First-principles data

r²SCAN+U predicts that Cu$_{2}$NiTiO$_{4}$ (#12) has a shear modulus of elasticity of 48 GPa and a Young's modulus E of 131 GPa.
r2SCAN meta-GGA gives ordered Sn$_{0.5}$Ge$_{0.5}$Te$_{0.5}$Se$_{0.5}$ (#160) a mean atomic volume of 30.1 Å^3/atom.
GGA-PBEsol gives YNb5C6 (C2/m) a magnetization M of 0.00 Bohr magnetons per atom.
r²SCANh gives Na$_{2}$Zn$_{4}$W$_{4}$SiO$_{16}$F$_{6}$ (#12) a static relative permittivity of 15.0.